| crystal | symmetry | system | functional | remark | result |
|---|---|---|---|---|---|
| SnFe₂PbO₆ | R3, #146 | - | DFT-PBEsol | doubtful | harmonic mean of the directional hole effective masses 1.832 m0 |
| Pb₄SSeTe₂ | Pmm2, #25 | - | DFT (r2SCAN) | - | harmonic mean of the directional hole effective masses 0.132 m0 |
| Ti₂N₂O | Cmc2₁, #36 | under uniaxial strain of +1% in the [100] direction | LDA+U | doubtful | harmonic mean of the directional hole effective masses 2.061 m0 |
| Hf₂Al₂O₇ | C2/m, #12 | - | DFT (r2SCAN) | - | harmonic mean of the directional hole effective masses 1.636 m0 |
| CdPbF₄ | P4/mmm, #123 | +3% [110] uniaxial strain, lateral dimensions fixed | DFT-PBE | - | harmonic mean of the directional hole effective masses 2.442 m0; total energy per atom referenced to zero strain 4.413 meV per atom; applied uniaxial stress (σ > 0 for tension) 3.527 GPa |
| BaMgOTe | R3m | - | optB86b-vdW | doubtful | harmonic mean of the directional hole effective masses 0.402 m0 |
| SnSSe | P3m1, #156 | same cell size and shape as GeSSe | PBE+D3(BJ) | doubtful: the gap is so narrow that the bands may be inverted | harmonic mean of the directional hole effective masses 0.364 m0 |
| Ca₄NaAsO₃ | P6̄m2, #187 | - | revTPSS | - | harmonic mean of the directional hole effective masses 2.412 m0 |
| YIn4N5 | C2/m | - | DFT-PBEsol | - | harmonic mean of the directional hole effective masses 0.481 m0; Voigt–Reuss–Hill shear modulus 96.67 GPa; VRH-averaged elastic modulus E 244.5 GPa; polycrystalline Poisson's ratio ν (Hill average) 0.265; aggregate compressional wave velocity V_P 6.163 km s⁻¹ |
| HfZrSr₂O₆ | Amm2, #38 | under an applied pressure of 2 GPa | DFT-PBE | doubtful | harmonic mean of the directional hole effective masses 1.317 m0 |
| Na₂K₂H₄SeS₃ | Cm, #8 | sheared by +4.5% between the [100] and [010] axes | LAK | - | harmonic mean of the directional hole effective masses 1.069 m0 |
| ordered Sc₀.₅In₀.₅N | R3̄m, #166 | - | DFT (LDA) | - | harmonic mean of the directional hole effective masses 0.410 m0 |
| NbTaLi₂O₆ | R3, #146 | under uniaxial strain of +3% in the [11̄00] direction | DFT-PBEsol | - | harmonic mean of the directional hole effective masses 1.978 m0; total energy per atom referenced to zero strain 4.868 meV per atom; applied uniaxial stress (σ > 0 for tension) 5.219 GPa |
| potassium triselenide | Cmc2₁, #36 | (010)-plane biaxial strain: -3% | PBE+D3(BJ) | doubtful | harmonic mean of the directional hole effective masses 1.151 m0 |
| GaTe | - | sheet | DFT-PBE | - | harmonic mean of the directional hole effective masses 1.867 m0 |
| Mn₂Sr₃O₈ | R3̄m, #166 | - | PBEsol+U | - | harmonic mean of the directional hole effective masses 1.823 m0; maximum atom-resolved spin moment 1.868 μB |